DFT results

According to r²SCAN, an O atom (bonded to 1 In and 2 Ga at 1.83 to 2.18 Å) in a-In-Ga-O (cation ratio In:Ga = 1:5) (defect-free, quenched sample 3) (remark: such values missed their lab check; a learned potential made the glass) has a C_Q (e²qQ/h) of ¹⁷O of 5.93 MHz and a ηQ of 0.58.
At the LAK on r2SCAN geometries level, an O atom (bonded to 2 In and 1 Ga; to 3 In and 1 Ga without the defect; 2.24 Å from the defect) at an O vacancy (charge +2; the missing O was bonded to 2 In and 1 Ga; nearest metals Ga at 2.2 Å, In at 2.5 Å, Ga at 2.5 Å, In at 2.9 Å and In at 3.5 Å) in a-In-Ga-O (cation ratio In:Ga = 1:2) (remark: such values missed their lab check; a learned potential made the glass) shows a C_Q (e²qQ/h) of ¹⁷O of 4.20 MHz.
At the r²SCAN level, an O atom (bonded to 3 Ga and 1 Zn; to 2 Ga and 1 Zn without the defect; 3.81 Å from the defect) at interstitial H (charge -1; as a hydroxyl; nearest metals Zn at 2.2 Å, Zn at 2.3 Å, Ga at 2.4 Å, Ga at 2.5 Å and Zn at 2.6 Å) in a-Ga-Zn-O (cation ratio Ga:Zn = 1:1) (remark: such values missed their lab check; a learned potential made the glass; metals trap two of the electrons; includes a lasting rearrangement of the glass) shows a C_Q (e²qQ/h) of ¹⁷O of 3.83 MHz and a ηQ of 0.29.
At the HSE06 on r2SCAN geometries level, an O atom (bonded to 2 In and 2 Zn; 2.88 Å from the defect) at interstitial H (charge -1; as a hydroxyl; nearest metals Zn at 2.2 Å, In at 2.4 Å, In at 2.5 Å, In at 2.7 Å and In at 3.1 Å) in amorphous In-Zn oxide (In:Zn = 5:1) (remark: such values missed their lab check; a learned potential made the glass; the structure isn't a minimum in HSE06; it may ionize in a larger cell; metals trap two of the electrons, and in HSE06 such forms are almost never as stable as charge +1; includes a lasting rearrangement of the glass) shows a C_Q (e²qQ/h) of ¹⁷O of 1.78 MHz.
At the r²SCAN level, an O atom (bonded to 1 Ga and 2 Zn; 3.44 Å from the defect) at interstitial H (charge -1; as a hydroxyl; nearest metals Zn at 2.4 Å, Ga at 2.4 Å, Zn at 2.5 Å, Zn at 2.7 Å and Zn at 2.7 Å) in a-Ga-Zn-O (cation ratio Ga:Zn = 1:5) (remark: such values missed their lab check; a learned potential made the glass; metals trap two of the electrons, and in HSE06 such forms are almost never as stable as charge +1; includes a lasting rearrangement of the glass) shows a C_Q (e²qQ/h) of ¹⁷O of 3.69 MHz and a ηQ of 0.52.
According to LAK on r2SCAN geometries, an O atom (bonded to 1 In, 1 Ga and 2 Zn; 3.59 Å from the defect) at an O vacancy holding two H (charge 0; as two H on metals; the missing O was bonded to 3 In and 1 Ga; nearest metals In at 2.1 Å, Ga at 2.2 Å, In at 2.4 Å, In at 2.4 Å and Ga at 3.7 Å) in amorphous In-Ga-Zn oxide (In:Ga:Zn = 3:2:1) (remark: such values missed their lab check; a learned potential made the glass; the sign means little, as η is near 1) has a C_Q (e²qQ/h) of ¹⁷O of -2.85 MHz.
According to LAK on r2SCAN geometries, an O atom (bonded to 1 In, 1 Ga and 1 Zn; 3.76 Å from the defect) at an O vacancy (charge +2; the missing O was bonded to 2 In, 1 Ga and 1 Zn; nearest metals Zn at 2.2 Å, Ga at 2.3 Å, In at 2.5 Å, In at 2.5 Å and Ga at 3.2 Å) in amorphous multicomponent oxide with In, Ga and Zn cations in a mole ratio of 4:1:1 (remark: such values missed their lab check; a learned potential made the glass; includes a lasting rearrangement of the glass) has a C_Q (e²qQ/h) of ¹⁷O of 4.92 MHz.
According to HSE06 on r2SCAN geometries, an O atom (bonded to 2 In and 1 Zn at 1.95 to 2.08 Å) in amorphous multicomponent oxide with In, Ga and Zn cations in a mole ratio of 2:3:1 (defect-free, quenched sample 4) (remark: such values missed their lab check; a learned potential made the glass) has a C_Q (e²qQ/h) of ¹⁷O of 3.68 MHz.